Computed values

We ran HSE03 on ZrMo2O8 (C2/c) and found that its calculated energy gap is 4.12 eV.
We ran HSE on hexagonal SrRuO3 (monostrontium ruthenate) (P6_3/mmc) and found that its calculated energy gap is 0.00 eV. Measurements on SrRuO3 (Pnma) find a band gap of 0 eV (a metal, no gap).
We ran GGA-PBEsol on a (010)-oriented monoclinic AuScBaSe3 surface (P2_1/m) (4.1 Å thick film) and found that its calculated energy gap is 1.65 eV.
We ran r²SCAN on a (11-20)-oriented trigonal MoCrCN surface (P-3m1) (4.1 Å thick film) and found that its calculated energy gap is 0.00 eV.
When the (0001) surface of MoPt3Pd3 (P63/m) (9.0 Å film) is calculated with vdW-DF3-opt2, the calculated energy gap is 0.00 eV.
We ran r²SCAN on monoclinic Ru3Cu2O8 (C2/m) and found that its calculated energy gap is 0.00 eV.
We ran r²SCAN on a (101)-oriented tetragonal PoGa2Se4 surface (I4/m) (9.7 Å thick film) and found that its calculated energy gap is 1.55 eV.
When a sheet of monoclinic HgTeSe2 (C2/m) (3L) is calculated with LDA, the calculated energy gap is 0.54 eV.